First-principles data

r²SCAN gives UCo₂Zn₂₀ [Fd-3m, #227] an electrons per atom (filled shells, Zn 3d) of 10 and a band centre from the Fermi level (filled shells, Zn 3d) of -7.59 eV. r²SCAN+U predicts that In₂NpO₆ [P4₂/mnm, #136] has a nearest neighbours (Np–O) of 2.07 Å and a nearest neighbours (In–O) of 2.14 Å. r²SCAN predicts that MgFe₆Al₆ [Immm, #71] has a formation energy of -0.21 eV/atom. r²SCAN predicts that Zn₂Ga₂Sn [I4/mmm, #139] has a permittivity at 633 nm (ε1) of -44 and a permittivity at 633 nm (ε2) of 41. r²SCAN predicts that CsK₂PuO₅ [Immm, #71] has a magnetic moment of 0.00 μB/atom. r²SCAN+U+rVV10 gives FeI₃Br₄ [Imm2, #44] a hole mass (along a) of 2.0 m_e, a hole mass (along b) of 3.0 m_e and a hole mass (along c) of 4.3 m_e. r²SCAN predicts that Sc6AuBi2 [P-62m] has a states at Fermi level with spin-orbit coupling of 0.62 per eV per atom. r²SCAN predicts that Zr₆Co₂Cu [Immm, #71] has a volume of 19.1 Å³/atom.